{"formula": "beta-gallia", "case": "zinc-for-gallium substitution complexed with an iron-for-gallium substitution (ZnGa–FeGa), charge +1, spin 3/2, on the Ga site with 4 O at a mean 1.84 Å and the Ga site with 6 O at a mean 2.00 Å, about C1 symmetry, nucleus: O with 1 Fe at 1.90 Å and 3 Ga at 1.92 to 2.17 Å, 1.9 Å from the atom with the most spin", "xc": "hybrid DFT (HSE06)", "remark": "the ground state is unsure", "principal ¹⁷O hyperfine value (smallest in size) [MHz]": -6.54, "principal ¹⁷O hyperfine value (middle in size) [MHz]": -7.78, "principal ¹⁷O hyperfine value (largest in size) [MHz]": 7.87, "core-polarization part of the isotropic ¹⁷O hyperfine coupling [MHz]": -3.66}
{"formula": "zinc-blende InP", "sg": "F-43m", "case": "O on P's site next to a vacancy of In, charge -1, spin 1/2, about Cs symmetry, nucleus: O with 3 In at 2.18 Å, part of the defect, 4.82 Å from the atom with the most spin", "xc": "hybrid DFT (HSE06)", "principal ¹⁷O hyperfine value (smallest in size) [MHz]": -0.04, "principal ¹⁷O hyperfine value (middle in size) [MHz]": 0.33, "principal ¹⁷O hyperfine value (largest in size) [MHz]": 0.38, "core-polarization part of the isotropic ¹⁷O hyperfine coupling [MHz]": 0.08}